DFT results

With r2SCAN, we obtain for Cs2Pt3O8 in C2/m a mean phonon frequency of 336 cm-1, a Debye temperature of the mean phonon frequency of 644 K, a widest phonon gap of 90 cm-1, a zero point energy of 62.4 meV/atom and an isochoric specific heat at 298 K of 0.256 J/(g K). With r2SCAN, we obtain for Pd13Te3 in Fd-3m a mean phonon frequency (Pd) of 113 cm-1 and a mean phonon frequency (Te) of 118 cm-1. With r2SCAN, we obtain for zinc orthoarsenite (Zn₃As₂O₆) in P2₁/c, #14 a mean phonon frequency (Zn) of 183 cm-1, a mean phonon frequency (As) of 241 cm-1 and a mean phonon frequency (O) of 444 cm-1. Calculations on AmOI in P4/nmm with r2SCAN+rVV10 yield a mean phonon frequency (Am) of 96 cm-1, a mean phonon frequency (O) of 357 cm-1 and a mean phonon frequency (I) of 79 cm-1. Calculations on Cs6AlSb3 in P21/m with r2SCAN+rVV10 yield a mean phonon frequency (Cs) of 53 cm-1, a mean phonon frequency (Al) of 244 cm-1 and a mean phonon frequency (Sb) of 80 cm-1. With r2SCAN, we obtain for ScNbO4 in C2/m a mean phonon frequency (Sc) of 293 cm-1, a mean phonon frequency (Nb) of 263 cm-1 and a mean phonon frequency (O) of 428 cm-1. With r2SCAN, we obtain for Co₅PtS₈ in F4̄3m, #216 a mean phonon frequency (Co) of 226 cm-1, a mean phonon frequency (Pt) of 103 cm-1 and a mean phonon frequency (S) of 297 cm-1. Calculations on Ba₃Pt₂O₉ in R3̄c, #167 with r2SCAN yield a mean phonon frequency of 289 cm-1, a Debye temperature of the mean phonon frequency of 555 K, a widest phonon gap of 54 cm-1, a zero point energy of 53.8 meV/atom and an isochoric specific heat at 298 K of 0.303 J/(g K). With r2SCAN+U, we obtain for Ca₂AlMoO₆ in P2₁/c, #14 a mean phonon frequency (Ca) of 208 cm-1, a mean phonon frequency (Al) of 399 cm-1, a mean phonon frequency (Mo) of 272 cm-1 and a mean phonon frequency (O) of 437 cm-1. Calculations on delafossite palladium cobaltate in R3̄m, #166 with r2SCAN+U yield a mean phonon frequency (Co) of 363 cm-1, a mean phonon frequency (Pd) of 176 cm-1 and a mean phonon frequency (O) of 584 cm-1. Calculations on lithium ytterbium fluoride (LiYbF₄) in I4₁/a, #88 with r2SCAN yield a mean phonon frequency (Li) of 402 cm-1, a mean phonon frequency (Yb) of 142 cm-1 and a mean phonon frequency (F) of 297 cm-1. With r2SCAN+rVV10, we obtain for 1T-zirconium ditelluride in P3̄m1, #164 a mean phonon frequency of 114 cm-1, a Debye temperature of the mean phonon frequency of 218 K, a widest phonon gap of 0 cm-1, a zero point energy of 21.2 meV/atom and an isochoric specific heat at 298 K of 0.210 J/(g K).